Computed values

[r²SCAN with spin-orbit coupling] ZnInAsTe (space group R3m, rhombohedral): r2SCAN valence-band split-off energy = 0.530 eV, spin splitting at the top of the valence band with the r2SCAN meta-GGA = 0.000 meV, VBM k-linear spin-splitting strength (r2SCAN+SOC) = 0.02 eV Å, Rashba character of the spin texture around the valence band maximum in r²SCAN = 0.00 %, CB-edge spin splitting Δc from r2SCAN = 7 meV